According to r2SCAN, LaInGa in P3m1 has a nearest neighbours (In–Ga) of 2.65 Å and a nearest neighbours (La–Ga) of 3.27 Å.